Simulation summary

Formula & System & Functional & Remark & Result \\
\hline
bare tungsten(110) & reaction SiH3(NiPr2) → SiH2(NiPr2)* + H* (SiH3(NiPr2) = (diisopropylamino)silane) at a full inhibitor layer of aniline (bound by aniline → C6H6N* + ½ H2; 2.7 per nm²), 1.48 nm² cell & r2SCAN+rVV10 & an unconfirmed saddle & transition-state Si–H distance (reacting atoms) 1.74 Å; transition-state Si–W distance (reacting atoms) 2.53 Å; transition-state H–W distance (reacting atoms) 2.37 Å \\
TiN(111) ending in a complete oxygen layer at the would-be nitrogen sites, with every third O atom bonded to H & reaction Ru(PhEt)(Et-chd) → C16H21Ru* + H* (by C-H scission; Ru(PhEt)(Et-chd) = (1-ethyl-1,4-cyclohexadiene)(ethylbenzene)ruthenium), 0.93 nm² cell, gas at 10 Pa & transition-state theory on rev-vdW-DF2//r2SCAN+rVV10 & this method missed its lab check on sticking probabilities; crowded by its periodic images; with estimated vibrations & decadic logarithm of the rate coefficient in s⁻¹ for reaction out of the adsorbed state at 250 °C -18.8 \\
bare Ru(0001) & reaction [C4H10O3Si]H* + RuO4 → [C4H10O3Si]ORuO2(OH)* at a full inhibitor layer of butyltrihydroxysilane (bound by Si(nBu)(OH)3 → SiC4H11O3* + ½ H2; 5.1 per nm²), 1.57 nm² cell & rev-vdW-DF2//r2SCAN+rVV10 & not checked against measurements & transition-state energy referenced to the reactants at infinite separation 0.67 eV; ΔE_r for forming the adsorbed products from the non-interacting reactants -1.33 eV \\
Mo(110), with half a layer of O in threefold hollows (2×1) & reaction MoCl5 → MoCl4* + Cl* at a full inhibitor layer of (dimethylamino)trimethylsilane (bound by SiMe3(NMe2) → SiC3H9* + C2H6N*; 1.1 per nm²), less one molecule per cell,, 1.82 nm² cell, gas at 10 Pa & transition-state theory on r2SCAN+rVV10 & not checked against measurements; an upper limit; with estimated vibrations & decadic logarithm of the reaction probability per incident molecule at 400 °C 0.0 \\